{"formula": "AgAu3Al4O8", "sg": "Imm2, orthorhombic", "xc": "DFT-r2SCAN", "enthalpy of mixing ΔH_mix from the P63/mmc end members AgAlO2 and AuAlO2 [meV/atom]": -8.661}